DFT results

Crystal, Symmetry, Method, Remark, ΔE_mix vs. R3 ScBi2FeO6 and R3 ScLa2FeO6 [meV per atom]
ScLaBiFeO6, R3, AM05+U, not the ground state; doubtful: it includes the strain energy of another functional's geometry, 8.018